Relaxed structures from a DFT study of Re on Sn's site in SnO2 (P42/mnm)

They can include metastable forms and reference structures, such as a clean host or a free molecule. Learned potentials proposed many of the starting structures, and made any amorphous part.

A periodic cell (O80ReSn39, charge +1, net moment 2 μB), relaxed in r2SCAN:
120
Lattice="9.5192 -4.7596 -6.4013 -4.7596 -9.5192 6.4013 -9.5192 4.7596 -6.4013" pbc="T T T"
O 0.893 -0.892 -11.297
O 1.437 -3.278 -9.617
O -1.443 -1.454 -9.609
O -3.283 1.443 -9.608
O -3.844 -5.706 -7.989
O -0.929 -3.843 -8
O 3.838 -3.834 -8.011
Sn -2.377 -2.381 -7.997
Sn 2.376 -2.378 -8.005
O -3.827 -0.925 -8.003
O 0.92 -0.921 -8.009
O -5.673 0.924 -8.003
O -3.378 -8.136 -6.401
O -1.482 -6.24 -6.401
O 3.304 -6.215 -6.402
Sn -4.765 -4.753 -6.4
Sn -0.003 -4.766 -6.402
Sn 4.75 -4.754 -6.402
O -3.302 -3.307 -6.401
O 1.455 -3.306 -6.405
O 6.211 -3.3 -6.401
O -6.214 -1.457 -6.401
O -1.451 -1.458 -6.401
Sn -4.752 -0.005 -6.401
Sn 0 0 -6.401
O -8.056 1.451 -6.402
O -3.3 1.456 -6.397
O -5.665 -8.615 -4.858
O -0.948 -8.603 -4.815
O 3.844 -8.594 -4.798
Sn -7.148 -7.132 -4.804
Sn -2.384 -7.135 -4.79
Sn 2.381 -7.14 -4.8
Sn 7.137 -7.138 -4.789
O -3.846 -5.699 -4.808
O 0.916 -5.687 -4.803
O 5.701 -5.675 -4.81
O -5.683 -3.838 -4.797
O -0.928 -3.844 -4.803
O 3.838 -3.836 -4.795
Sn -7.139 -2.38 -4.8
Sn -2.377 -2.382 -4.805
Sn 2.381 -2.382 -4.803
O -8.596 -0.92 -4.797
O -3.827 -0.926 -4.799
O 0.926 -0.926 -4.802
O -5.668 0.922 -4.795
Sn -7.124 2.366 -4.812
O -1.485 -10.956 -3.216
Sn -4.768 -9.51 -3.194
Sn -0.011 -9.51 -3.203
Sn 4.763 -9.524 -3.197
O -3.311 -8.07 -3.208
O 1.451 -8.061 -3.203
O 6.222 -8.066 -3.195
O -6.203 -6.233 -3.206
O -1.462 -6.214 -3.197
O 3.307 -6.217 -3.202
Sn -9.526 -4.756 -3.2
Sn -4.76 -4.761 -3.2
Sn 0.001 -4.758 -3.2
Sn 4.766 -4.764 -3.201
O -8.067 -3.303 -3.199
O -3.297 -3.306 -3.204
O 1.444 -3.287 -3.194
O -10.982 -1.453 -3.206
O -6.211 -1.458 -3.198
O -1.448 -1.449 -3.193
Sn -9.522 0.005 -3.204
Sn -4.749 -0.009 -3.197
Sn 0.009 -0.009 -3.207
O -3.274 1.436 -3.185
Sn 2.365 -11.885 -1.589
O 0.909 -10.441 -1.605
O -5.685 -8.593 -1.599
O -0.932 -8.593 -1.602
O 3.836 -8.6 -1.604
Sn -7.14 -7.137 -1.598
Sn -2.382 -7.137 -1.596
Sn 2.38 -7.14 -1.601
O -8.597 -5.684 -1.606
O -3.831 -5.676 -1.598
O 0.924 -5.682 -1.604
O -10.46 -3.844 -1.591
O -5.676 -3.832 -1.598
O -0.914 -3.82 -1.593
Sn -11.897 -2.382 -1.612
Sn -7.141 -2.38 -1.6
Sn -2.375 -2.384 -1.611
Sn 2.388 -2.387 -1.597
O -8.603 -0.925 -1.602
O -3.812 -0.917 -1.586
O 0.905 -0.905 -1.543
O -1.46 -10.976 -0.003
O 3.297 -10.971 0.001
Sn -0.007 -9.514 0
O -3.308 -8.061 0
O 1.454 -8.062 0
O -10.97 -6.219 0
O -6.215 -6.213 0.004
O -1.457 -6.212 0
Sn -9.51 -4.765 0.001
Sn -4.756 -4.754 0.002
Sn 0.005 -4.767 -0.001
O -8.063 -3.304 0.001
O -3.277 -3.279 0.001
O -1.381 -1.384 0
Re 0 0 0
O 0.913 -10.443 1.603
O -5.68 -8.599 1.608
O -0.932 -8.594 1.603
Sn -7.136 -7.141 1.605
Sn -2.383 -7.138 1.596
O -8.597 -5.685 1.61
O -3.83 -5.676 1.6
O -0.915 -3.814 1.589
O -1.476 -10.962 3.207
O -3.316 -8.065 3.209
O -6.197 -6.242 3.216
O -5.652 -8.628 4.896

A periodic cell (O80ReSn39, net moment 3 μB), relaxed in r2SCAN:
120
Lattice="9.5192 -4.7596 -6.4013 -4.7596 -9.5192 6.4013 -9.5192 4.7596 -6.4013" pbc="T T T"
O 0.906 -0.907 -11.227
O 1.446 -3.295 -9.605
O -1.456 -1.454 -9.6
Sn 0 0 -9.6
O -3.293 1.449 -9.604
O -3.836 -5.685 -8
O -0.928 -3.838 -8
O 3.834 -3.835 -8.003
Sn -2.383 -2.379 -8.001
Sn 2.377 -2.381 -8.002
O -3.839 -0.921 -7.999
O 0.923 -0.924 -8
O -5.686 0.931 -8.004
O -3.323 -8.082 -6.401
O -1.462 -6.226 -6.401
O 3.304 -6.215 -6.401
Sn -4.76 -4.759 -6.401
Sn -0.005 -4.763 -6.401
Sn 4.758 -4.758 -6.401
O -3.306 -3.303 -6.401
O 1.453 -3.305 -6.401
O 6.213 -3.302 -6.401
O -6.218 -1.453 -6.401
O -1.457 -1.456 -6.401
Sn -4.765 0.007 -6.401
Sn 0 0 -6.401
O -8.061 1.453 -6.401
O -3.303 1.459 -6.401
O -5.666 -8.612 -4.826
O -0.925 -8.6 -4.801
O 3.837 -8.596 -4.801
Sn -7.13 -7.148 -4.804
Sn -2.387 -7.149 -4.803
Sn 2.38 -7.139 -4.801
Sn 7.147 -7.13 -4.803
O -3.836 -5.685 -4.802
O 0.923 -5.682 -4.801
O 5.684 -5.679 -4.801
O -5.682 -3.835 -4.8
O -0.928 -3.838 -4.802
O 3.834 -3.835 -4.799
Sn -7.139 -2.38 -4.801
Sn -2.383 -2.379 -4.801
Sn 2.377 -2.381 -4.801
O -8.597 -0.925 -4.799
O -3.839 -0.921 -4.803
O 0.923 -0.924 -4.802
O -5.686 0.931 -4.798
Sn -7.149 2.388 -4.804
O -1.467 -10.969 -3.203
Sn 0 -9.521 -3.199
Sn 4.763 -9.518 -3.201
O -3.304 -8.065 -3.198
O 1.456 -8.064 -3.201
O 6.217 -8.059 -3.204
O -6.206 -6.224 -3.204
O -1.458 -6.219 -3.204
O 3.303 -6.215 -3.201
Sn -9.519 -4.761 -3.202
Sn -4.756 -4.759 -3.2
Sn -0.004 -4.76 -3.201
Sn 4.759 -4.758 -3.199
O -8.063 -3.304 -3.2
O -3.302 -3.3 -3.197
O 1.446 -3.295 -3.197
O -10.977 -1.46 -3.197
O -6.216 -1.455 -3.2
O -1.456 -1.454 -3.203
Sn -9.523 -0.001 -3.2
Sn -4.76 0.002 -3.202
Sn 0 0 -3.202
O -3.293 1.45 -3.198
Sn 2.389 -11.907 -1.597
O 0.926 -10.45 -1.603
O -5.683 -8.595 -1.599
O -0.921 -8.598 -1.598
O 3.837 -8.594 -1.601
Sn -7.137 -7.138 -1.6
Sn -2.377 -7.14 -1.6
Sn 2.38 -7.139 -1.6
O -8.594 -5.684 -1.602
O -3.832 -5.681 -1.599
O 0.922 -5.684 -1.601
O -10.444 -3.84 -1.6
O -5.683 -3.837 -1.6
O -0.924 -3.834 -1.599
Sn -11.906 -2.389 -1.598
Sn -7.139 -2.38 -1.6
Sn -2.373 -2.37 -1.598
Sn 2.37 -2.371 -1.597
O -8.596 -0.923 -1.6
O -3.835 -0.919 -1.599
O 0.906 -0.907 -1.575
O -1.457 -10.978 0
O 3.302 -10.972 0
Sn 0.005 -9.526 0
O -3.302 -8.063 0
O 1.459 -8.066 0
O -10.973 -6.217 0
O -6.213 -6.214 0
O -1.454 -6.216 0
Sn -9.518 -4.761 0
Sn -4.754 -4.756 0
Sn 0.001 -4.76 0
O -8.063 -3.304 0
O -3.298 -3.293 0
O -1.437 -1.437 0
Re 0 0 0
O 0.926 -10.45 1.603
O -5.683 -8.595 1.599
O -0.921 -8.598 1.598
Sn -7.137 -7.138 1.601
Sn -2.377 -7.14 1.6
O -8.594 -5.684 1.602
O -3.832 -5.681 1.599
O -0.924 -3.834 1.599
O -1.467 -10.968 3.203
O -3.304 -8.065 3.199
O -6.206 -6.224 3.204
O -5.666 -8.612 4.826
